Computed values

* Cu2RhSr in Pmmn: r2SCAN interband ε2 (3 eV) 10, interband ε2 (5 eV) 3.9
* CuAgTl2Cl5 in Cmc21: r2SCAN+U+rVV10 electrons per atom (filled shells, Tl 6s) 1.9, band centre from the Fermi level (filled shells, Tl 6s) -3.42 eV, electrons per atom (filled shells, Tl 6p) 0.9, electrons per atom (filled shells, Ag 4d) 9.8, band centre from the Fermi level (filled shells, Ag 4d) -2.26 eV, electrons per atom (filled shells, Cu 3d) 9.6
* Rb2Al2O9P2 in P-1: HSE06 computed band gap 6.71 eV
* C12H15ClO3 in P-1: r2SCAN+rVV10 electrons per atom (filled shells, C 2p) 2.8, band centre from the valence band top (filled shells, C 2p) -4.91 eV, electrons per atom (filled shells, H 1s) 0.7, band centre from the valence band top (filled shells, H 1s) -5.28 eV, electrons per atom (filled shells, O 2p) 4.5, band centre from the valence band top (filled shells, O 2p) -4.21 eV
* ZnRh2 in Cm: r2SCAN resistivity times mean free path along worst axis 16.4 ×10⁻¹⁶ Ω m²
* Mg3HfCo8 in R3m: r2SCAN plasma frequency 3.92 eV, rms Fermi velocity 3.01 ×10⁵ m/s, resistivity times mean free path 12.4 ×10⁻¹⁶ Ω m², lowest plasma frequency 3.64 eV, highest plasma frequency 4.05 eV, resistivity times mean free path along best axis 11.4 ×10⁻¹⁶ Ω m²
* Y2Pb2O7 in Fd-3m: r2SCAN nearest neighbours (Pb–O) 2.15 Å, nearest neighbours (Y–O) 2.31 Å
* CoCuSb in P4/nmm: r2SCAN mean Bader charge (Co) 0.04 e, mean Bader charge (Cu) 0.00 e, mean Bader charge (Sb) -0.04 e
* Ni12Cr3V in P4/mmm: r2SCAN states at the Fermi level per eV per atom of its element (V 3d) 0.72, states at the Fermi level per eV per atom of its element (Cr 3d) 1.26, states at the Fermi level per eV per atom of its element (Ni 3d) 0.70
* TlPrTe2 in R-3m: r2SCAN+rVV10 shifted to the HSE06 gap (remark: 4f levels left out) computed onset above band gap 1.23 eV, onset of direct absorption at 10 per μm 2.74 eV, direct absorption at 589 nm 0.097 per μm, efficiency of an ideal solar cell 0.5 μm thick by direct absorption 6.4 %
* RhPtTe3 in R-3m: r2SCAN+rVV10 mean Bader basin volume (Pt) 19.6 Å³, mean Bader basin volume (Rh) 17.8 Å³, mean Bader basin volume (Te) 26.8 Å³
* Ag5Mg6Ge in P2/m: r2SCAN interband ε2 (0.5 eV) 127, interband ε2 (0.75 eV) 67, interband ε2 (1 eV) 45, interband ε2 (1.25 eV) 35, interband ε2 (1.5 eV) 26, interband ε2 (2 eV) 20
* Sr5Ca3Co6Fe2O24 in P1: HSE06 computed gap of one spin 1.88 eV
* In2AgLa2 in C2/m: r2SCAN absorption of a small sphere in water (400 to 700 nm) 22 μm²/μm³, absorption of a small sphere in water (700 to 1350 nm) 6.3 μm²/μm³
* SiF4 in I-43m: r2SCAN+rVV10 shear modulus 5.6 GPa, Young's modulus 14.5 GPa, Poisson ratio 0.30, density 2.40 g/cm³, hydrostatic bulk modulus 12.1 GPa, universal anisotropy index 6.2 [lab value: density 2.12 g/cm³ (cubic)]
* Ga3Mn3V2 in Immm: r2SCAN interband ε2 (3 eV) 20, interband ε2 (5 eV) 10